Computed values

- amorphous In-Ga-Zn-O (In:Ga:Zn = 2:1:1), O atom (bonded to 2 In and 2 Ga; 3.24 Å from the defect) at an O vacancy holding one H (charge -1; as H on metal; the missing O was bonded to 1 In, 2 Ga and 1 Zn; nearest metals Ga at 1.6 Å, Ga at 1.6 Å, Zn at 2.1 Å, In at 2.1 Å and In at 3.7 Å): HSE06 on r²SCAN geometries (remark: such values missed their lab check; a learned potential made the glass; it may ionize in a larger cell; metals trap two of the electrons, and in HSE06 such forms are almost never as stable as charge +1; the sign means little, as η is near 1) C_Q (e²qQ/h) of ¹⁷O 2.08 MHz
- surface reaction CH3N(C)CH2CNCH_ads → CH3N(C)CH2CNC_ads + H_ads on single-crystal Co(0001): harmonic transition-state theory on r²SCAN+rVV10//rev-vdW-DF2 (remark: the same calculation in rev-vdW-DF2 missed its lab check on barriers; its magnetic state may differ from rev-vdW-DF2's) log10(kf/s⁻¹) at 200 °C 9.1, log10(kf/s⁻¹) at 300 °C 9.9, log10(kf/s⁻¹) at 400 °C 10.4, log10 of the backward rate constant in site⁻¹ s⁻¹ at 300 °C and unit coverages 7.9
- hydroxylated monoclinic HfO2(-111), with 2.3 terminal OH and 2.3 bridging OH per nm², F atom (bonded to Ta, and to Hf of the surface; F-Ta 2.05 Å, F-surface Hf 2.13 Å) of intact adsorbed TaF5, coverage 0.76 per nm²: PBEsol ΔSCF on r²SCAN+rVV10 geometries (remark: its lab check passed, but had no case like this; partly dissociated, with a bond stretched by over 18%; a bond of the surface opens) EB(F 1s) (adsorbate-free surface E_vac = 0, calibrated to one experimental line) 690.74 eV
- amorphous In-Ga-Zn-O (In:Ga:Zn = 5:1:3), O atom (bonded to 1 In, 1 Ga and 2 Zn; 3.21 Å from the defect) at an O vacancy (charge 0; the missing O was bonded to 2 In and 2 Zn; nearest metals Zn at 1.6 Å, Zn at 1.7 Å, In at 2.0 Å, In at 2.3 Å and Ga at 3.3 Å): LAK on r²SCAN geometries (remark: such values missed their lab check; a learned potential made the glass; the structure isn't a minimum in HSE06) C_Q (e²qQ/h) of ¹⁷O -2.73 MHz
- ruthenium metal (Ru) (P63/mmc, hexagonal), potassium diffusing by the vacancy mechanism, replacing ruthenium, with a ruthenium-site vacancy as its partner: RPBE on r²SCAN geometries (remark: the same calculation in r2SCAN missed its lab check on differences between solutes) intrinsic diffusion activation energy (equilibrium vacancies) 3.62 eV, extrinsic diffusion activation energy (fixed vacancy concentration) 0.97 eV
- tungsten disilicide (WSi2) (I4/mmm, tetragonal), tungsten on the silicon site (WSi): r²SCAN + dilute-defect thermodynamics (remark: not checked against measurements; may not be converged with the cell's size) apparent activation energy of defect formation at 300 °C in the perfectly stoichiometric compound 5.23 eV, Arrhenius formation energy at 300 °C in Si-rich material (0.2 at.% excess Si) 8.25 eV, Arrhenius formation energy at 300 °C in W-rich material (0.2 at.% excess W) 0.00 eV
- TiSi (Pnma), Rh migration by the vacancy mechanism, on Ti's site, paired with a vacancy of Ti, axes b < c < a, rich limits set by the pure elements or spontaneous vacancies, ignoring other compounds: r2SCAN (remark: this method missed its lab check; diffusion in real samples may be far faster) activation energy for diffusion including vacancy formation in the titanium-rich limit 6.21 eV, activation energy for diffusion including vacancy formation in the silicon-rich limit 4.60 eV
- zinc-blende cadmium telluride, tellurium on the cadmium site (TeCd), charge +2, atom: Cd with 4 Te at 2.81 to 2.94 Å, 4.7 Å from the defect: HSE06 ΔSCF on r²SCAN geometries (remark: such values missed their lab check, which had only other elements) Cd 3d binding energy shift with respect to the pristine bulk 0.57 eV
- 1T-ZrS2 monolayer, free-standing, with one top-side S point vacancy and one Cr atom: HSE06+rVV10 on r²SCAN+rVV10 geometries (remark: not checked against measurements) Ea for penetration of the sheet from above, from the landing site 2.02 eV, activation energy for passing through the sheet from below, starting from the landing site 1.80 eV, barrier to cross the sheet from its most stable binding site 1.99 eV
- wurtzite CdSe (P63mc) with In on 6.25% of the Cd sites (1.1×10²¹ cm⁻³), periodic array of neutral dopants, at the undoped r2SCAN+rVV10 lattice, no spin-orbit coupling: r2SCAN (remark: not checked against measurements; the Fermi level is uncertain) Fermi energy EF above the conduction-band minimum (CBM) 1.380 eV
- the reaction Al(CH3)3Cl* → Al(CH3)2Cl* + CH3* on Ni(111): optB88-vdW//rev-vdW-DF2 (remark: the same calculation in rev-vdW-DF2 missed its lab check; a bond is so stretched that an adsorbate may be little more than its pieces; only an estimate, as no saddle converged) intrinsic activation energy of the surface step, from the adsorbed reactant 0.07 eV
- gaseous RhMe, name: methylrhodium: G0W0@ωB97X-D3(BJ)//ωB97X-D3(BJ) (remark: not checked against measurements; a ground state's spin is unsure) ionization energy of occupied level 1, counted from the highest, degenerate levels grouped 7.9 eV, ionization energy of occupied level 2, counted from the highest, degenerate levels grouped 8.3 eV, ionization energy of occupied level 3, counted from the highest, degenerate levels grouped 8.6 eV, ionization energy of occupied level 4, counted from the highest, degenerate levels grouped 9.1 eV, ionization energy of occupied level 5, counted from the highest, degenerate levels grouped 9.6 eV, ionization energy of occupied level 6, counted from the highest, degenerate levels grouped 10.0 eV
- hafnon (hafnium orthosilicate), lanthanum-for-hafnium substitution (LaHf), charge state +1, total spin 1, approximate point group C1: HSE06 (remark: the defect's images may have set the spin's place) net spin magnetization summed over all Hf sites -0.04 electrons, net spin magnetization summed over all La sites 0.01 electrons, net spin magnetization summed over all O sites 2.06 electrons, net spin magnetization summed over all Si sites -0.03 electrons
- rock-salt magnesia, nitrogen–sodium defect pair (NO–NaMg), charge +1, spin 1/2, about Cs symmetry, nucleus: Mg with 5 O at 1.93 to 2.15 Å and 1 N at 1.97 Å, 1.97 Å from the atom with the most spin: r²SCAN on HSE06 geometries (remark: this charge is never the stable one; the isotropic part lacks core polarization) ²⁵Mg Fermi contact term a_iso 2.50 MHz, axial component b of the ²⁵Mg hyperfine tensor (A∥ = A_iso + 2b) -0.27 MHz
- nitrogen vacancy with an added fluorine atom near the interface of Al2SiO5 deposited on GaN(0001), at a depth of 1.5 Å in GaN, measured from interface 1 between its Ga face (0001) and Al2SiO5: TASK (remark: one site in one model; shallow levels aren't counted; its depth differs with its charge) lowest-energy charge state with the Fermi level at the GaN valence band edge 2 e, stable charge state for the Fermi level at the GaN conduction band minimum 0.00 e
- β-Si3N4(0001) with 6.0 NH2 and 6.0 NH per nm², reaction N-H* + ScCp3 → N-Sc(C5H5)2* + CpH (first ligand exchange), 1.50 nm² cell: HSE06-D3(BJ)//r²SCAN+rVV10 with a ωB97M-V cluster correction (remark: r2SCAN+rVV10 missed its lab check on barriers) barrier height ΔE‡ referenced to the adsorbed reactant state 1.74 eV, transition state energy ETS referenced to the non-interacting reactants 0.66 eV, reverse activation energy relative to the adsorbed products 1.11 eV, effective barrier with desorption included (largest climb from any state to a later one along the reaction path) 1.74 eV
- acid hydrolysis of the Si–N bond in the silicon nitride cluster model Si(NH2)3-NH2 by H3O⁺ in aqueous solution, 1 M etchant, 4 more waters treated explicitly, associative channel: LC-ωPBE-D3(BJ)/SMD//B3LYP-D4 (remark: this method missed its lab check; in ωB97M-V/SMD it lies below a neighboring minimum, so is no barrier from that side) ΔG‡(TS2, H transfer) measured from the separated reactants at 25 °C -26.6 kJ/mol, Gibbs free energy change at 25 °C from the separated reactants to the third transition state (2 H transfers) -21.1 kJ/mol
- α-gallium(III) nitride, silicon–vacancy defect pair (SiGa–VGa), charge -1, C1 symmetry, local vibrational mode: the 4th highest of 6 found about its light atoms, in a phonon gap: r2SCAN (remark: the defect has a further local mode, which wasn't calculated) mode kinetic energy fraction on N at 1.69 Å from the defect's Si 0.35, fraction of the mode's kinetic energy localized on the defect's Si atom 0.22, mode kinetic energy fraction on N at 1.80 Å from the defect's Si 0.10, mode kinetic energy fraction on N at 1.79 Å from the defect's Si 0.08, mode kinetic energy fraction on the larger contributor of 2 nearby Ga atoms 0.07, fractional contribution of a nearby gallium atom to the kinetic energy of the mode (lesser of 2 such contributions) 0.07
- reaction SiH2I2* → SiH2I* + I* on Si-terminated PtSi(011) (axes b < a < c) precovered with 6.3 I per nm², periodic surface cell of 1.58 square nanometres: RPBE//rev-vdW-DF2 (remark: the barrier may be too high, as the path starts above the reactants' lowest state; the layer rearranges into a higher form than its reference, and a lower one may exist; it binds differently on the clean surface) transition-state destabilisation relative to the clean surface, both energies referenced to the gas (positive = less stable) 2.68 eV
- gas-phase insertion TiCpCl3 + SiF2 → Ti(SiClF2)CpCl2: transition-state theory with Eckart tunneling on ωB97M-V//ωB97X-D3(BJ) (remark: this method missed its lab check on rates; overstated, as the saddle lies below the reactants; may be far slower at low pressure) log10(k∞/k_coll) at 100 °C -7.0, log10(k∞/k_coll) at 200 °C -6.9, log10(k∞/k_coll) at 300 °C -6.8, log10(k∞/k_coll) at 400 °C -6.7
- CdTe (F-43m) with Cl on 3.12% of the Te sites (4.5×10²⁰ cm⁻³), periodic array of neutral dopants, at the undoped r2SCAN+rVV10 lattice: r2SCAN (remark: the same calculation in HSE06 missed its lab check) optical effective mass change with SOC relative to the value without SOC (undoped host, rigid bands, equal electron count) 0.0 %
- amorphous In-Ga oxide (In:Ga = 2:1), O atom (bonded to 2 In and 2 Ga; 2.80 Å from the defect) at an O vacancy holding one H (charge +1; as H on metal; the missing O was bonded to 2 In and 1 Ga; nearest metals Ga at 1.9 Å, In at 2.3 Å, In at 2.6 Å, In at 3.2 Å and In at 3.4 Å): r2SCAN (remark: such values missed their lab check; a learned potential made the glass) C_Q (e²qQ/h) of ¹⁷O -3.96 MHz, quadrupolar asymmetry 0.67
- cubic gallium(III) arsenide, carbon–selenium defect pair (CAs–SeAs), charge 0, Cs symmetry, local vibrational mode: the highest of 3, mainly a stretch of Ga-C: r2SCAN ¹²C→¹³C isotope shift of the harmonic frequency for the defect's C atom -21.5 cm⁻¹
- amorphous In-Ga oxide (In:Ga = 1:5), Ga atom (bonded to 4 O; 3.42 Å from the defect) at an O vacancy (charge 0; the missing O was bonded to 3 Ga; nearest metals Ga at 1.5 Å, Ga at 1.6 Å, Ga at 2.1 Å, Ga at 3.3 Å and Ga at 3.4 Å): r2SCAN (remark: not checked against measurements; a learned potential made the glass; with the core hole its sign may differ) Ga 1s BE shift (initial state only) vs. mean Ga BE of the defect-free film -0.09 eV, Ga 1s BE shift (initial state only, same atom, defective minus pristine) -0.06 eV
- the reaction Ti(CH3CH(CH3)O)(CH3C(CH3)O)* → Ti(CH3CH(CH3)O)* + CH3C(CH3)O* on Si/Ti-terminated Ti5Si3(0001): optB88-vdW//rev-vdW-DF2 (remark: this method puts whole depositions too far uphill; the program warned about an electronic state) reaction energy with each species adsorbed separately 0.12 eV
- magnesium- and germanium-codoped wurtzite AlN, with 16.7% and 16.7% of cation sites occupied, respectively, stress-free, single Al32Mg8Ge8N48 special quasirandom structure, collective polarization reversal through the hexagonal-BN-like intermediate: LDA (remark: the same calculation in r2SCAN+rVV10 missed its lab check; real films switch at far lower fields) intrinsic Ec from the steepest slope of the path (forward) 29.5 MV/cm, backward intrinsic coercive field (maximum-slope estimate from the switching path) 28.8 MV/cm
- ferroelectric orthorhombic (Pca2_1) ZrO2 with 3.12% uncompensated oxygen vacancies (per O site), Zr32O62 cell, energetically most favorable orientation of this phase when held to the polar phase's (111) plane at 0% equibiaxial strain: LDA (remark: not checked against measurements) total energy relative to the ferroelectric orthorhombic (Pca2_1) film 0.1 meV per formula unit
- fluorinated hexagonal La2O3(0001) with F in a reconstructed form, loaded with 3.3 HF molecules per nm², in-plane supercell area: 1.20 nm2: rev-vdW-DF2//r²SCAN+rVV10 (remark: a rebuilt layer, which a real surface needn't reach) vacuum-level shift ΔE_vac from the unmodified surface, with the slab-interior potential as reference -0.19 eV
- bare Al(111) substrate, ordered monolayer of the sulfonic acid C6H6O3S (R-SO3H → RSO3* + ½ H2, R = phenyl), packing density 4.15 molecules/nm², 2 per supercell: optB88-vdW on rev-vdW-DF2 geometries (remark: not checked against measurements; noisy by about 0.05 eV) substrate workfunction (WF) before SAM deposition 4.21 eV
- reaction SiH3N(C(CH3)(NCH(CH3)2))(CH(CH3)2)* → SiH2N(C(CH3)(NCH(CH3)2))(CH(CH3)2)* + H* on Ni/Si-terminated NiSi(010) (axes b < a < c): RPBE//rev-vdW-DF2 (remark: a lower, chelated state may have been missed; may include a sideways shift of the top layer, which this method favours) intrinsic activation energy of the surface step, from the adsorbed reactant 0.02 eV
- cubic gallium(III) phosphide, osmium-for-gallium substitution (OsGa), charge 0, spin 1/2, about C3v symmetry, nucleus: Ga with 4 P at 2.36 to 2.40 Å, 3.82 Å from the atom with the most spin, mean of 6 alike: HSE06 (remark: the isotropic part lacks core polarization) ⁶⁹Ga principal hyperfine coupling constant (smallest in magnitude) 20.7 MHz, ⁶⁹Ga A-tensor eigenvalue of intermediate magnitude 21.2 MHz, largest-magnitude principal value of the ⁶⁹Ga hyperfine tensor 24.4 MHz
- wurtzite AlN (P63mc), Be on Al's site next to Ti on Al's site, charge -1, spin 1/2, about Cs symmetry, nucleus: Al with 4 N at 1.87 to 1.92 Å, 3.26 Å from the atom with the most spin, mean of 2 alike: HSE06 (remark: the isotropic part lacks core polarization) ²⁷Al Fermi contact coupling A_iso 10.8 MHz, ²⁷Al anisotropic hyperfine constant b (A∥ = a + 2b) 0.96 MHz